Calculated properties

one S atom on free-standing monolayer 1H-WS2 with one S vacancy in the upper face, where it lands from below by r²SCAN+rVV10 -> computed gap between the filled and empty levels at Γ (in a periodic sheet of 80 atoms) 1.46 eV
one H atom on an unsupported h-BN monolayer with a 21.8° misorientation tilt boundary of five- and seven-membered rings bearing B–B bonds, binding site reached from the side opposite the upper one, the two sides of the relaxed defect differing by r²SCAN+rVV10 (remark: the gap may be that of the cell's other boundary) -> computed gap between the filled and empty levels at Γ (in a periodic sheet of 96 atoms) 1.63 eV
one C atom on free-standing single-layer 1H-WSe2 with an opposite-face Se divacancy of minimal separation, saddle-point configuration for penetration by r²SCAN+rVV10 (remark: bonds of the sheet break open) -> computed gap between the filled and empty levels at Γ (in a periodic sheet of 79 atoms) 1.07 eV